Sr3PbH2 in Cmcm; hybrid DFT (HSE06) (remark: without LO-TO splitting); highest phonon wavenumber at q = 0 (without LO–TO splitting) 994 cm⁻¹
Zr8Fe3Pt in C222, no. 21; MACE-MPA-0 (machine-learned potential) (remark: without LO-TO splitting); highest phonon wavenumber at q = 0 (without LO–TO splitting) 226 cm⁻¹
FePt2Pd in Pmmm, no. 47; DFT (r2SCAN) (remark: without LO-TO splitting); highest phonon wavenumber at q = 0 (without LO–TO splitting) 209 cm⁻¹
YNiIn in C2/m; PET-OMat-S (machine-learned potential) (remark: without LO-TO splitting); highest phonon wavenumber at q = 0 (without LO–TO splitting) 199 cm⁻¹
MgMn2Cl6 in C2/m, no. 12; rVV10 (remark: not the ground state; without LO-TO splitting); highest phonon wavenumber at q = 0 (without LO–TO splitting) 307 cm⁻¹
Mg2Zn3Se2O3 in P1, no. 1; MACE-MPA-0 (machine-learned potential) (remark: without LO-TO splitting); highest phonon wavenumber at q = 0 (without LO–TO splitting) 462 cm⁻¹
AgAlSTe in I212121, no. 24; PET-OMat-S (machine-learned potential) (remark: without LO-TO splitting); highest phonon wavenumber at q = 0 (without LO–TO splitting) 395 cm⁻¹
double perovskite La2ZnPtO6; DFT-PBEsol (remark: without LO-TO splitting); highest phonon wavenumber at q = 0 (without LO–TO splitting) 627 cm⁻¹
BaMo2O5 in C2/m, no. 12; PET-OMat-S (machine-learned potential) (remark: without LO-TO splitting); highest phonon wavenumber at q = 0 (without LO–TO splitting) 698 cm⁻¹
WRuCu in I4mm; MACE-MPA-0 (machine-learned potential) (remark: without LO-TO splitting); highest phonon wavenumber at q = 0 (without LO–TO splitting) 204 cm⁻¹
ZrSiGe2 in Pmm2, no. 25; hybrid DFT (HSE06) (remark: without LO-TO splitting); highest phonon wavenumber at q = 0 (without LO–TO splitting) 357 cm⁻¹
WNi4Al in F-43m, no. 216; hybrid DFT (HSE06) (remark: doubtful; without LO-TO splitting); highest phonon wavenumber at q = 0 (without LO–TO splitting) 439 cm⁻¹
Cd5Zn2S6Se in R3m, no. 160; PET-OMAD-S (machine-learned potential) (remark: without LO-TO splitting); highest phonon wavenumber at q = 0 (without LO–TO splitting) 325 cm⁻¹
Mn2Ni3Au3 in Pmmm, no. 47; hybrid DFT (HSE06) (remark: doubtful; without LO-TO splitting); highest phonon wavenumber at q = 0 (without LO–TO splitting) 218 cm⁻¹
Hf3FeNi2 in P4/mmm, no. 123; PET-OMat-S (machine-learned potential) (remark: without LO-TO splitting); highest phonon wavenumber at q = 0 (without LO–TO splitting) 188 cm⁻¹
PdNiGe2 in P4mm, no. 99; SevenNet-l3i5 (machine-learned potential) (remark: without LO-TO splitting); highest phonon wavenumber at q = 0 (without LO–TO splitting) 245 cm⁻¹
MgIn2P2 in P63/mmc, no. 194; DFT-PBEsol (remark: without LO-TO splitting); highest phonon wavenumber at q = 0 (without LO–TO splitting) 286 cm⁻¹
Zn2CdTe3 in Cmc21, no. 36; hybrid DFT (HSE06) (remark: without LO-TO splitting); highest phonon wavenumber at q = 0 (without LO–TO splitting) 176 cm⁻¹
CoPt4Ni3 in I4/mmm, no. 139; EAM (force field) (remark: without LO-TO splitting); highest phonon wavenumber at q = 0 (without LO–TO splitting) 245 cm⁻¹
Au2Bi3 in P63/mmc, no. 194; hybrid DFT (HSE06) (remark: without LO-TO splitting); highest phonon wavenumber at q = 0 (without LO–TO splitting) 117 cm⁻¹
PbCdSn2S4 in Imma, no. 74; PET-OMat-S (machine-learned potential) (remark: without LO-TO splitting); highest phonon wavenumber at q = 0 (without LO–TO splitting) 233 cm⁻¹
Na2Sn3GeTe6 in C2/m, no. 12; PET-OMAD-S (machine-learned potential) (remark: without LO-TO splitting); highest phonon wavenumber at q = 0 (without LO–TO splitting) 170 cm⁻¹
AsSeCl in P21/m, no. 11; r2SCAN+D3(BJ) (remark: without LO-TO splitting); highest phonon wavenumber at q = 0 (without LO–TO splitting) 277 cm⁻¹
YGaSnSi in P4/mmm; DFT-PBEsol (remark: without LO-TO splitting); highest phonon wavenumber at q = 0 (without LO–TO splitting) 291 cm⁻¹